Formula; Symmetry; Case; Theory; Ground-state q_Bader(As) [e]; Δq_Bader(As) relative to the pristine bulk [e]
zinc-blende GaAs; F-43m; interstitial Li, charge +1, atom: As with 4 Ga at 2.48 to 2.50 Å and 1 Li at 2.50 Å, 2.5 Å from the defect; DFT-r2SCAN; -0.81; -0.14